crystal, symmetry, system, method, mean distance from O to 3 B neighbours (for the defect's O) [Å]
BN, F-43m, "O on N's site next to a vacancy of B, charge -2, C3v symmetry", RPBE at r2SCAN's lattice, 1.523